1. Na2CdGeS4 (Pmn21): HSE06 calculated VBM–CBM gap 2.97 eV
2. ZrTi3Se12 (Cm), uniaxial [100] strain of +1%: rev-vdW-DF2 calculated VBM–CBM gap 0.00 eV
3. BaNbS3 (Pm-3m), biaxial ε∥ = +1.5%, (001) plane: AM05 calculated VBM–CBM gap 0.00 eV
4. C6H8N2O2 (P21/c): DD-PBE0 calculated VBM–CBM gap 4.44 eV